TaZr3C4 (Pm-3m) / DFT (PBEsol) (remark: doubtful) / TaC–ZrC mixing energy (Fm-3m endmembers as reference) -15.08 meV per atom